Calculated properties

| crystal | space group | case | theory | remark | surface formation energy [J/m2] |
|---|---|---|---|---|---|
| hafnium titanium nitride HfTiN2 | P4/mmm | (110) face, film thickness 8.8 Å | RPBE | doubtful: it includes the strain energy of another functional's geometry | 1.08 |
| Sc3Al intermetallic | Pm-3m | (111) face, film thickness 5.1 Å | DFT-PBEsol | - | 1.38 |
| InAl2P2As | P3m1 | (11-20) face, film thickness 4.0 Å | MACE-MPA-0 (machine-learned potential) | - | 0.57 |
| RhCo2 | Immm | (010) surface, 7.2 Å film | MACE-MPA-0 (machine-learned potential) | - | 2.33 |
| Mg3Cu5 intermetallic | Amm2 | (010) face, film thickness 6.0 Å | EAM (force field) | - | 1.17 |
| Li2Sr2CTe | Pmn21 | (100) face, film thickness 8.2 Å | DFT-PBEsol | - | 0.46 |
| AlTaO4 | C2/m | (110) surface, 7.2 Å film | DFT-PBE | - | 0.76 |
| PtNiGe | I-4m2 | (100) surface, 5.8 Å film | DFT-PBEsol | doubtful: it includes the strain energy of another functional's geometry | 1.61 |
| sodium aluminum germanide NaAlGe | P4/nmm | (100) face, film thickness 4.2 Å | DFT-PBE | - | 0.55 |
| Al3Ag intermetallic | Pm-3m | (111) face, film thickness 4.7 Å | DFT-PBEsol | - | 0.83 |
| MnP-type NiSi | Pnma | (100) face, film thickness 5.1 Å | DFT-PBEsol | - | 2.38 |
| In2Si2O7 | C2/m | (110) surface, 5.2 Å film | DFT-PBE | - | 0.83 |
| scandium indium nitride ScInN2 | R-3m | (10-10) face, film thickness 3.8 Å | DFT-PBE | - | 1.53 |
| scandium aluminum indium nitride Sc4AlInN6 | Cmmm | (010) face, film thickness 20.2 Å | LDA (VWN) | doubtful: it includes the strain energy of another functional's geometry | 1.31 |
| magnesium zinc sulfide MgZn4S5 | R3m | (11-20) face, film thickness 5.8 Å | DFT-PBE | - | 0.45 |
| Ga6P3Sb2As | C2 | (100) face, film thickness 6.1 Å | PBE+D3(BJ) | doubtful: it includes the strain energy of another functional's geometry | 0.80 |